DFT (PBEsol) predicts that tetragonal F1 Na1 Nb4 O5 (P4/mmm) (+1% biaxial strain in the (001) plane) has a computed band gap of 0.00 eV. PBE+D3(BJ) gives trigonal Hf1 Te2 (P-3m1) (-3% uniaxial strain along [1-100]) a computed band gap of 0.00 eV.